Q: What does HSE06 give for neutral Ar at an interstitial site (Ar_i) in tetragonal Al1 Mg1 Zr2 [P4/mmm, #123] (36-atom cell, chemical potentials of the pure elements) (remark: doubtful: it includes the strain energy of another functional's geometry)?
A: The defect formation enthalpy ΔHf is 5.67 eV.

Q: What does HSE12s give for tetragonal Ag1 Cu2 Sb1 Se4 [I-42m, #121]?
A: The average DOS within approximately ±0.4 eV of the Fermi level is 0.010 states/eV per atom.

Task: estimate the LDA result for a Mg atom occupying a Li lattice site (Mg_Li) (next to 6 Cl) in cubic Br1 Cl3 Li4 [Pm-3m, #221] (substitution level 1/32).
Answer: total spin moment ms of the cell 1 μB and highest spin magnetic moment among all atomic sites 0.200 μB

Task: estimate the PBEsol result for a (110)-oriented surface of tetragonal Co3 Ni2 Pd1 [P4/mmm, #123] (7.1 Å thick film).
Answer: surface energy σ 2.42 J/m²